Calculated properties

PBEsol ΔSCF on r2SCAN+rVV10 geometries run on pristine (0001) facet of β-phase Si3N4, surface Si atom (bonded to 3 N, and to Xe of the adsorbate; 0.4 Å below the adsorbate-free surface's top heavy atom) beside reacted XeF2 (split into Xe (on Si) and 2 × F (on Si)), at a coverage of 0.67/nm² (remark: its lab check passed, but had no case like this; the surface is metastable, as it has a lower form; other products may be lower; less sure, as electrons probably drifted into a level that the hole pulls down) finished: EB(Si 2p3/2) (adsorbate-free surface E_vac = 0, calibrated to one experimental line) = 107.24 eV, Si 2p3/2 CLS relative to the substrate component = 0.52 eV
PBEsol ΔSCF on r2SCAN+rVV10 geometries run on clean Si(111) 2×2, adatom/rest-atom reconstructed, surface Si atom (bonded to 3 Si, and to Zr of the adsorbate; 1.1 Å below the adsorbate-free surface's top heavy atom) beside reacted ZrCl4 (split into Cl3Zr (on Si) and Cl (on Si)), at a coverage of 0.65/nm² (remark: its lab check passed, but had no case like this; the real surface's full reconstruction is left out; other products may be lower) finished: EB(Si 2p3/2) (adsorbate-free surface E_vac = 0, calibrated to one experimental line) = 104.08 eV, Si 2p3/2 CLS relative to the substrate component = -0.15 eV
PBEsol ΔSCF on r2SCAN+rVV10 geometries run on uncovered (100) face of Si0.5Ge0.5, reconstructed into asymmetric dimers with primitive (2×2) periodicity, surface Si atom (bonded to 3 Si and Ge, and to Ru of the adsorbate; 1.7 Å below the adsorbate-free surface's top heavy atom) beside intact adsorbed Ru(EtCp)2, at a coverage of 0.82/nm² (remark: its lab check passed, but had no case like this; one random arrangement of the alloy; partly dissociated, with a bond stretched by over 18%) finished: EB(Si 2p3/2) (adsorbate-free surface E_vac = 0, calibrated to one experimental line) = 104.39 eV, Si 2p3/2 CLS relative to the substrate component = 0.10 eV